Compound  Space group  System  Functional  Remark  WF [eV]
CuPtSb(001) surface  Cmce  12.9 Å thick film  HSE06  -  4.7
Mo6Ni7(10-11) surface  R-3m  8.0 Å thick film  r2SCAN+rVV10  -  4.5
Rh5Al  -  film with its surfaces parallel to the (101) planes, approximately 11 Å thick, {331} in cubic notation, with iridium replacing the outermost rhodium  HSEsol  -  5.0
ScCoC2(100) surface  P4/nmm  5.0 Å thick film  HSE06  -  3.9
HfMoSb4  Cm  (010) surface, 5.4 Å film  PBEsol  -  4.3
V2Au(001) surface  C2/m  11.8 Å thick film  PBEsol  -  4.7
BaAuGe2(001) surface  Cmcm  4.5 Å thick film  r2SCAN  -  3.1
Mg2Pd2Ga3(001) surface  C2/m  6.2 Å thick film  MS-PBEl  -  4.0
TiMnSb(100) surface  P4/nmm  4.1 Å thick film  BLYP  -  3.4
YPdAl  Pnma  (001) surface, 15.3 Å film  r2SCAN+D3(BJ)-ATM  -  3.2
VZnGa2  I-4m2  (100) surface, 3.6 Å film  LDA  doubtful: the cells may be in different spin or electronic states, so their differences needn't come from the stated change  4.1
Zr2Ir6B(111) surface  Fm-3m  13.9 Å thick film  r2SCAN  -  5.3